Calculated properties

gold adatom on molybdenum (110), without surface reaction
functional: DFT (PBEsol)
remark: the same calculation in r2SCAN+rVV10 missed its lab check
atomic binding energy to the surface, referenced to the atom in vacuum (positive if bound): 4.07 eV